DFT results

- RuWO$_5$ (space group I4mm, tetragonal): optB88-vdW+U density of states within about 0.2 eV of the Fermi level 0.584 states/eV per atom, spin polarisation near the Fermi level -9.82 %, largest spin moment on one atom 0.594 μB
- Ni$_3$InSn$_2$ (space group P6/mmm, hexagonal): r2SCAN meta-GGA (remark: doubtful) density of states within about 0.2 eV of the Fermi level 0.352 states/eV per atom
- NbPt2 (space group I4/mmm): HSE06 hybrid DFT density of states within about 0.2 eV of the Fermi level 0.341 states/eV per atom, mean Fermi velocity 6.159 10⁵ m/s
- MgScCu$_4$ (space group F-43m, cubic), uniaxially strained by -1% along [111]: OFR2 density of states within about 0.2 eV of the Fermi level 0.514 states/eV per atom, energy relative to the unstrained cell 0.776 meV/atom, uniaxial stress, positive in tension -1.959 GPa
- ordered PbGe$_{0.25}$Sn$_{0.75}$ (space group Cmm2, orthorhombic), +3.6% [001] uniaxial strain, lateral dimensions fixed: DFT (PBEsol) density of states within about 0.2 eV of the Fermi level 0.227 states/eV per atom, energy relative to the unstrained cell 7.099 meV/atom, uniaxial stress, positive in tension 1.620 GPa
- Ba$_2$CuO$_3$ (space group Immm, orthorhombic): HSE06 hybrid DFT density of states within about 0.2 eV of the Fermi level 0.089 states/eV per atom
- CrSnO$_2$ (space group P6$_3$/mmc, hexagonal): optB88-vdW+U density of states within about 0.2 eV of the Fermi level 0.104 states/eV per atom, spin polarisation near the Fermi level 1.13 %, largest spin moment on one atom 3.028 μB
- Ti$_2$TaW$_2$N$_5$ (space group P3m1, trigonal): DFT (PBEsol) density of states within about 0.2 eV of the Fermi level 0.402 states/eV per atom, shear modulus (Hill average) 203.5 GPa, Young's modulus (Hill average) 508.4 GPa, elastic constant C11 614.6 GPa, elastic constant C12 183.5 GPa, elastic constant C13 176.6 GPa